{"compound": "tetragonal perovskite BaTiO3", "system": "+0.5% uniaxial strain along [100]", "method": "DFT (PBE)", "remark": "doubtful", "harmonic mean of the directional hole effective masses [m0]": 1.271}
{"compound": "Sc2InAlN4", "space_group": "Cm", "system": "at 10 GPa", "method": "r2SCAN+D3(BJ)", "harmonic mean of the directional hole effective masses [m0]": 0.562}
{"compound": "matlockite-type BaFI", "space_group": "P4/nmm, tetragonal", "system": "+1.6% uniaxial strain along [100]", "method": "DFT (PBEsol)", "harmonic mean of the directional hole effective masses [m0]": 0.877, "strain energy [meV atom⁻¹]": 0.783, "uniaxial tensile stress (negative in compression) [GPa]": 0.609}
{"compound": "cubic MgTlH3", "space_group": "Pm-3m, cubic", "method": "TASK", "harmonic mean of the directional hole effective masses [m0]": 0.470}
{"compound": "trigonal ScGa4BN6", "space_group": "P3m1, trigonal", "method": "DFT (LDA)", "harmonic mean of the directional hole effective masses [m0]": 0.707}
{"compound": "monoclinic GeSiO4", "space_group": "Cc, monoclinic", "method": "DFT (LDA)", "remark": "doubtful", "harmonic mean of the directional hole effective masses [m0]": 3.859}
{"compound": "cubic Na4Zn4AsP3", "space_group": "P-43m, cubic", "method": "DFT (PBE)", "remark": "doubtful: the gap is so narrow that the bands may be inverted", "harmonic mean of the directional hole effective masses [m0]": 0.079}
{"compound": "trigonal Sn3Zn2CdS3Se3", "space_group": "P31m, trigonal", "method": "DFT (r2SCAN)", "remark": "doubtful", "harmonic mean of the directional hole effective masses [m0]": 0.437}
{"compound": "Cu2PbO2", "space_group": "C2/c", "system": "+2.25% shear strain between [100] and [010]", "method": "DFT (PBE)", "remark": "doubtful", "harmonic mean of the directional hole effective masses [m0]": 1.402}
{"compound": "monoclinic Sn2Ge6Se5Te3", "space_group": "Pm, monoclinic", "method": "rVV10", "harmonic mean of the directional hole effective masses [m0]": 0.327}
{"compound": "In2BP2As", "space_group": "Imm2", "method": "DFT (LDA)", "remark": "doubtful: the gap is so narrow that the bands may be inverted", "harmonic mean of the directional hole effective masses [m0]": 0.124}
{"compound": "monoclinic LaGd3O6", "space_group": "Pm, monoclinic", "method": "DFT (r2SCAN)", "remark": "doubtful", "harmonic mean of the directional hole effective masses [m0]": 1.236}